Calculations on a Hf-on-Nb substitution (site 1 of 4) in TaNb₂N₃ in Cm (1 in 12) with DFT-PBE yield a substitution energy of -0.3 eV.